Simulation summary

According to r²SCAN, HfFe6Ge6 (P6/mmm) has a mean on site force constant (Hf) of 144 N/m, a mean on site force constant (Fe) of 170 N/m and a mean on site force constant (Ge) of 139 N/m.
At the r²SCAN level, Sr3ZnPtO6 (R-3c) shows a static dielectric constant of 13.1.
At the r2SCAN+rVV10 and r2SCAN level, Ag2Ga2Te3S (C2) shows an elastic constant (C44) of 21.2 GPa, an elastic constant (C55) of 14.7 GPa, an elastic constant (C66) of 27.7 GPa, an elastic constant (C15) of -9.4 GPa, an elastic constant (C25) of 1.4 GPa and an elastic constant (C35) of 2.0 GPa.
According to r²SCAN, Ba5Ti2N6 (P-1) (at T = 600 K) has a lattice thermal conductivity (a) of 0.77 W/(m K), a lattice thermal conductivity (b) of 0.93 W/(m K) and a lattice thermal conductivity (c) of 0.97 W/(m K).
At the HSE06 + spin-orbit coupling level, conduction electrons in CaAgAlF6 (P-31c) shows a Seebeck coefficient at 600 K (doping 1e+18 per cm³) of -517 μV/K, a Seebeck coefficient at 600 K (doping 1e+19 per cm³) of -320 μV/K and a Seebeck coefficient at 600 K (doping 1e+20 per cm³) of -143 μV/K.
According to r²SCAN, Heusler DyCu2In has a plasma energy of 5.0 eV, a root mean square Fermi speed of 0.72 ×10⁶ m/s, a coupling weighted logarithmic mean phonon energy of 11 meV, a coupling weighted root mean square phonon energy of 13 meV, a lambda times mean square phonon energy of 54 meV² and a phonon energy below which half of lambda lies of 11 meV.
At the r²SCAN level, ZrCuSn2 (P4/nmm) shows a superconducting temperature at other mu star (0.10) of 1.5 K and a superconducting temperature at other mu star (0.16) of 0.46 K.
According to r2SCAN+rVV10 and r2SCAN, ZnGeSe2 (P3m1) has a strongest Raman line of 52 cm-1, a strongest Raman line percent of area of 69, a strongest Raman line efficiency of 30000 ×10⁻⁹ per cm per sr, a total Raman efficiency of 44000 ×10⁻⁹ per cm per sr and a mean electronic permittivity of 10.62.
At the r²SCAN level, rock-salt ZrC (Fm-3m) shows a mean linear thermal expansion (100 K) of 2.2 ppm/K, a mean linear thermal expansion (200 K) of 4.6 ppm/K, a mean linear thermal expansion (300 K) of 5.8 ppm/K, a mean linear thermal expansion (400 K) of 6.5 ppm/K, a mean linear thermal expansion (500 K) of 6.8 ppm/K and a mean linear thermal expansion (700 K) of 7.1 ppm/K. As measured, ZrC (Fm-3m) has a linear thermal expansion coefficient of 6.7 10⁻⁶/K (fcc).
According to r²SCAN, PrPS (Pnma) (at T = 600 K) has a lattice thermal conductivity (a) of 2.9 W/(m K), a lattice thermal conductivity (b) of 4.0 W/(m K) and a lattice thermal conductivity (c) of 1.7 W/(m K).
According to r²SCAN, La2ZnPtO6 (R-3) has a highest phonon frequency of 675 cm-1, a highest longitudinal phonon frequency at gamma of 664 cm-1, a mean phonon frequency of 297 cm-1, a Debye temperature of the mean phonon frequency of 571 K, a widest phonon gap of 45 cm-1 and a zero point energy of 55.3 meV/atom.
According to r²SCAN, GeSi (P-6m2) (at 600 K) has a lattice thermal conductivity (a) of 42 W/(m K), a lattice thermal conductivity (b) of 42 W/(m K) and a lattice thermal conductivity (c) of 29 W/(m K).
At the r2SCAN+U level, MnAl2TiO6 (R3) (at T = 600 K) shows a cubic forces at classical thermal displacements percent of harmonic of 18, a four phonon percent of heat carrying phonons scattering of 8 and a tunnelling percent of conductivity of 18.
At the r2SCAN+rVV10 and r2SCAN level, Cs3Bi (Fm-3m) shows a strongest infrared line of 40 cm-1, a strongest infrared line's intensity of 147 km/mol, a total infrared intensity of 198 km/mol and a highest polar longitudinal frequency of 74 cm-1.
At the r2SCAN+rVV10 level, Rb3K3SrI8 (R-3m) shows a highest phonon frequency of 143 cm-1, a highest longitudinal phonon frequency at gamma of 143 cm-1, a mean phonon frequency of 72 cm-1, a Debye temperature of the mean phonon frequency of 139 K, a widest phonon gap of 0 cm-1 and a zero point energy of 13.5 meV/atom.
According to r²SCAN, Ba4TiRu3O12 (R-3m) (remark: has imaginary modes; without LO-TO splitting) has a highest zone-center phonon of 748 cm⁻¹.